{"formula": "amorphous Si3N4 with 4.3 NH2 and 4.3 NH per nm²", "case": "RuO4 adsorbed on a full inhibitor layer of 1,2,4-triazole (bound by triazole + NH2* → C2H2N3* + NH3; 3.4 per nm²), less one molecule per cell,, 1.16 nm² cell", "xc": "r2SCAN+rVV10", "remark": "one patch of a glass that a learned potential made; the slab has a lower form", "nearest-neighbor distance from the molecule's O to surface H [Å]": 2.11, "precursor Ru height relative to the top of the undisturbed layer (highest heavy atom) [Å]": -0.7, "q_Bader of the adsorbed molecule [e]": -0.15}
{"formula": "Ni substituting for Al at the asymmetric 52.2° grain boundary (3 -4 0)/(2 -11 10) (Σ75) in CsCl-type NiAl", "case": "lowest arrangement found, 3.25 antisite atoms per nm²", "xc": "LAK + Landauer transport", "remark": "the same calculation in r2SCAN missed its lab check on pure metals' clean boundaries; may depend on the cell's size; may not be converged", "RA [fΩ m²]": 0.812, "average probability that an electron coming from the (3 4̄ 0) grain is reflected [%]": 45.2, "average probability that an electron coming from the (2 1̄1 10) grain is reflected [%]": 45.8, "ballistic Landauer conductance per unit area [×10¹⁵ S/m²]": 0.5607}
{"formula": "elementary step SiH₂* → SiH* + H* at the Ni/Si-terminated (111) surface of NiSi", "xc": "harmonic transition-state theory on r2SCAN+rVV10//rev-vdW-DF2", "remark": "the same calculation in rev-vdW-DF2 missed its lab check on barriers; the saddle has no imaginary mode on a rigid slab; the surface itself rearranges", "log10(kf/s⁻¹) at 200 °C": 10.1, "log10(kf/s⁻¹) at 300 °C": 10.5, "log10(kf/s⁻¹) at 400 °C": 10.8, "log10 of the reverse rate constant in s⁻¹ at 300 °C, per site at unit coverages": 0.5}
{"formula": "AlN(10-10), with one NH2 on each top Al and one H on each top N, after adsorbing 6.5 HF per nm²", "case": "surface unit cell of 0.93 nm²", "xc": "r2SCAN+rVV10", "remark": "from a provisional projection", "average Al-N back-bond ICOHP before surface modification (bonds that stay intact, surface Al that receives 1 added F) [eV]": -5.41, "bond-averaged ICOHP for intact back bonds from surface Al with 1 added F to neighboring N, after modification [eV]": -5.55}
{"formula": "the gas-phase reaction La(vinyl)3 → LaH(vinyl)2 + C2H2", "xc": "transition-state theory on ωB97M(2)//PBE0-D3(BJ)", "remark": "not checked against measurements; the saddle lies below the separated products", "log10(k∞/s⁻¹) at 200 °C": -4.3, "log10(k∞/s⁻¹) at 300 °C": -0.8, "log10(k∞/s⁻¹) at 400 °C": 1.4}
{"formula": "tetragonal (P42/nmc) ZrO₂ co-doped with 12.5 at.% La and 12.5 at.% Ta (cation basis)", "case": "fully relaxed Zr₂₄La₄Ta₄O₆₄ supercell, one special quasi-random structure", "xc": "DFT (r2SCAN)", "remark": "the same calculation in r2SCAN+rVV10 missed its lab check; the polar phase is strongly distorted", "energy relative to the polar orthorhombic Pca2_1 phase [meV per formula unit]": -27.2}
{"formula": "CH₂CHCHCH(ads) on Ru(101̄1)", "xc": "RPBE//rev-vdW-DF2", "remark": "the same calculation in rev-vdW-DF2 missed its lab check", "ΔEf [CH₄(g)/H₂(g) reference] [eV]": 4.05}
{"formula": "bare Si(100), with buckled dimers (p(2×2))", "case": "one impact of a neutral 25 eV Ar atom, incident along the normal, on a line that passes 1.31 Å from Si 0.7 Å below the top and 0.90 Å from Si 1.4 Å below the top, slab at 0 K", "xc": "PBEsol on r2SCAN geometries", "remark": "not checked against measurements; one trajectory, not a mean", "residual energy change ΔE (relaxed slab and departed species at rest minus unperturbed slab and free projectile) [eV]": 1.03}
{"formula": "Gd-doped α-PbO₂-type TiO₂ (2 Gd_Ti + 1 V_O per 8 f.u.)", "case": "lowest-energy configuration found, zero stress", "xc": "r2SCAN+rVV10", "remark": "this method missed its lab check; the α-PbO2-type cell is probably only metastable; the α-PbO2-type cell is partly reconstructed; these methods wrongly put other TiO2 phases below rutile; the α-PbO2-type cell's phonons weren't tested", "energy with the rutile phase taken as zero [meV per formula unit]": -149.0}
{"formula": "aqueous conversion of [Zn(C2H4NO2)(OH)(H2O)3] (octahedral, singlet, ligand bound by 1 amine N and 1 carboxyl O) to [Zn(C2H4NO2)(OH)(H2O)2] (trigonal bipyramidal, singlet, ligand bound by 1 amine N and 1 carboxyl O)", "case": "balanced by liquid water; ligand, in any protonation state: glycinate", "xc": "ωB97M-V/SMD//B3LYP-D4 with 12 explicit outer waters and a learned potential's vibrations", "remark": "not checked against measurements; unsure by about 10 kJ/mol", "standard free energy change ΔG° at 25 °C [kJ/mol]": 4.0}
{"formula": "splitting of SiF₃-OGe(OH)₃ (model cluster for the oxide of SiGe) at its Si–O bond with OH⁻ as the etchant in aqueous medium", "case": "3 additional explicit water molecules, 1 M etchant, associative mechanism", "xc": "r2SCAN-D4/SMD//B3LYP-D4", "remark": "this method missed its lab check", "relative free energy ΔG of the adduct INT3 at 25 °C with the separated reactants as reference [kJ/mol]": -42.3, "ΔG of the product complex vs. separated reactants (25 °C) [kJ/mol]": -80.0}
{"formula": "aqueous In-As scission with HBr as the etching species (InCl₂(H₂O)-AsH₂ cluster for InAs)", "case": "explicit solvation by 3 extra waters, 1 molar etchant in preassociated form, bond from metal to entering group formed first", "xc": "ωB97M-V/SMD//B3LYP-D4", "remark": "this method missed its lab check; includes the metal's uptake of water; the metal may hold too few waters", "ΔG of the product complex vs. separated reactants (25 °C) [kJ/mol]": -13.7}
{"formula": "F on O's site in amorphous InGaZnO4", "case": "charge -1, as a fluoride ion, with two electrons trapped near it, with F bonded to Zn at 1.96 Å, Ga at 2.06 Å", "xc": "DFT (r2SCAN)", "remark": "a learned potential made the glass; the ion has left its site, so it's more like an interstitial near a neutral vacancy", "highest local vibrational mode frequency of the defect (harmonic, frozen host) [cm-1]": 382, "Bader charge q_Bader of that F [e]": -0.81}
{"formula": "gaseous P2H4⁻", "case": "doublet, anion of: diphosphane", "xc": "ωB97X-D3(BJ)", "remark": "the ion is at best metastable", "bond length r(P-H) [Å]": 1.421, "separation between the phosphorus atoms [Å]": 2.865}
{"formula": "adsorbed SiF on the Ni-terminated (100) surface of δ-Ni₂Si (axis setting b < a < c)", "case": "1.05 nm² surface supercell", "xc": "r2SCAN+rVV10//rev-vdW-DF2", "remark": "not checked against measurements; the surface itself rearranges", "average formation energy ΔE_form per adsorbed species at 12.4 adsorbates/nm², with gaseous HF, SiH₄ and H₂ as references [eV]": -1.77, "average formation energy ΔE_form per adsorbed species at 13.4 adsorbates/nm², with gaseous HF, SiH₄ and H₂ as references [eV]": -1.66}
{"formula": "bixbyite indium sesquioxide", "sg": "#206", "case": "nitrogen interstitial, charge +1, spin 1, about C1 symmetry, nucleus: In with 5 O at 2.07 to 2.22 Å and 1 N at 2.42 Å, 2.42 Å from the atom with the most spin", "xc": "hybrid DFT (HSE06)", "remark": "the isotropic part lacks core polarization", "A(¹¹⁵In) principal value (smallest in magnitude) [MHz]": 9.01, "A(¹¹⁵In) principal value (second largest in magnitude) [MHz]": 10.1, "principal ¹¹⁵In hyperfine coupling constant of largest magnitude [MHz]": 33.2}